DFT results

[r2SCAN+rVV10 with HSE06 band edges] P6₃/mmc TlInS₂(0001)/F4̄3m ZnS(111)A: valence band discontinuity ΔE_v (positive if higher in TlInS₂) = 1.50 eV, conduction band discontinuity ΔE_c (positive if higher in TlInS₂) = -1.12 eV